Calculated properties

## clean α-Al2O3(1-102) surface, surface Al atom (bonded to 5 O, and to Cl of the adsorbate; level with the adsorbate-free surface's top heavy atom) beside reacted SiMe3Cl (split into C3H9Si (on O) and Cl (on Al)), θ = 0.82 nm⁻²
r2SCAN+rVV10 results
remark: other products may be lower
minimum Al–O bond length: 1.81 angstrom
maximum Al–O bond length: 2.23 angstrom
Al–Cl bond length to the adsorbate: 2.20 angstrom